Computed values

DFT-r2SCAN run on zirconium beryllium antimonide (ZrBeSb) [P6₃/mmc, No. 194] finished: volume = 18.0 Å³ per atom